{"compound": "monoclinic ordered GeTe0.5Se0.5", "space_group": "#8", "method": "rev-vdW-DF2", "volume [A^3/atom]": 25.3}
{"compound": "tetragonal ordered Cd0.5Zn0.5GeP2", "space_group": "#82", "method": "HSE06", "volume [A^3/atom]": 21.3}